Simulation summary

Calculations on orthorhombic yttrium hafnium nitride YHf₃N (Pmn2₁) with r²SCAN yield an equilibrium crystal shape (ECS) elongation of 1.06, a flatness of the Wulff polyhedron of 1.195, an area fraction of the dominant facet family in the Wulff shape of 36 %, a Wulff-averaged surface energy of 1.69 J/m², an energy of formation of a 5 nm nanocrystal of -0.450 eV/atom and an equilibrium morphology sphericity of 0.94.
Calculations on a neutral vacancy on the Bi sublattice in triclinic bismuth oxide Bi₄O₇ (P1̄) with r²SCAN yield a vacancy-induced change in total magnetic moment of 1 μ_B.
With r²SCAN, we obtain for a neutral vacancy on the Cu sublattice in cubic intermetallic PrCu₄Ag (F4̄3m) (at the Cu-rich extreme) a ΔE_f of 0.87 eV.
With HSE06, we obtain for K2SiAs2 (Ibam) a theoretical band-gap energy of 1.70 eV.